Simulation summary

According to PET-OMat-S (machine-learned potential), intermetallic NbIrZn (P-62m) has a volume of 16 Å³ per atom.